Simulation summary

Formula, Case, Theory, Remark, Magnetic moment of the Mo solute [μB]
Mo at the Σ5 (310)[001] symmetric tilt grain boundary in fcc Cu, "solute in place of Cu, solute density per area 2.47 nm⁻²", LDA, the functionals differ on the solute's moment, 0.00